First-principles data

When the gas-phase dissociative ionization e⁻ + ZnH(NHtBu) → Zn(NHtBu)⁺ + H + 2 e⁻ is calculated with CCSD(T)//ωB97X-D3(BJ) (remark: not checked against measurements), the thermochemical threshold at 0 K is 10.81 eV.